Computed values

compound; symmetry; case; functional; remark; result
Ni; Fm-3m; S trapped at a vacancy, ferromagnetic; PBEsol on rescaled RPBE geometries; not checked against measurements; "log10 of the vacancies per host atom needed to trap half of the S (100 °C) -46.7; log10 of the vacancies per host atom needed to trap half of the S (400 °C) -27.0; log10 of the vacancies per host atom needed to trap half of the S (800 °C) -17.8"
amorphous In-Zn-O with In:Zn = 1:1; -; "In atom (bonded to 5 O; 3.32 Å from the defect) at an O vacancy holding one H (charge -1; as H on metal; the missing O was bonded to 1 In and 3 Zn; nearest metals Zn at 2.2 Å, Zn at 2.2 Å, Zn at 2.2 Å, In at 2.3 Å and Zn at 2.7 Å)"; r2SCAN meta-GGA; "not checked against measurements; a learned potential made the glass; it may ionize in a larger cell; metals trap two of the electrons, and in HSE06 such forms are almost never as stable as charge +1; without the cell's charged background, about 0.2 eV higher per unit of positive charge; with the core hole its sign may differ"; "initial-state In 1s binding-energy shift (relative to its element's mean in the defect-free film) 0.23 eV; initial-state In 1s binding-energy shift (relative to the same atom without the defect) 0.09 eV"
added Sb atom in a-TaC; -; relaxed from the largest voids, mean over sites; RPBE on r2SCAN geometries; "the same calculation in r2SCAN missed its lab check; a learned potential made the glass; the glass settled further at some sites; some hops end in hardly any well; single hops understate the barrier to diffusion"; "barrier of the easiest single hop 2.24 eV; solution energy at the easiest hop's saddle (against bulk Sb) 4.00 eV"
gaseous TeBr2; -; name: tellurium dibromide; G0W0@ωB97X-D3(BJ)//ωB97X-D3(BJ); -; binding energy of occupied level 1 (counted from the highest, with levels of like energy grouped) 8.5 eV